[PET-OMat-S (machine-learned potential)] CsHgInCl6 [No. 149] (remark: without LO-TO splitting): highest zone-center phonon = 246 cm-1